Computed values

Crystal & Case & Functional & Remark & log10 of the reactive sticking coefficient at 300 °C, neglecting site blocking by the layer \\
\hline
reaction MoHCp(CO)3* → MoHCp(CO)2* + CO* on Mo(110) precovered with 9.1 NH per nm² & in-plane cell area 1.75 nm² & harmonic transition-state theory on RPBE//rev-vdW-DF2 & the layer has a lower arrangement that the search missed; may be too fast, as any rise to the separated fragments isn't counted & -0.2 \\
Ir(CH₂CHCH₂)(CO)₃(ads) → Ir(CO)₃(ads) + CH₂CHCH₂(ads) on H-covered Ir(211), initial H coverage 5.5 atoms nm⁻² & in-plane cell area 1.82 nm² & harmonic transition-state theory on optB88-vdW//rev-vdW-DF2 & the same calculation in rev-vdW-DF2 missed its lab check on clean surfaces' barriers; the barrier may be far too high, as the path may not begin at the reactant's lowest pose; may be too fast, as any rise to the separated fragments isn't counted & 0.0 \\
O abstraction from HCOOH* forming CHOH* and O* on Ru(10-15) functionalized with 1.8 acac per nm² & 1.69 nm² cell, acac: acetylacetonate & harmonic transition-state theory on RPBE//rev-vdW-DF2 & the barrier may be far too high, as the path may not begin at the reactant's lowest pose; the barrier may be too low, as DFT didn't follow the whole path; any barrier to entering the layer is left out & -10.8 \\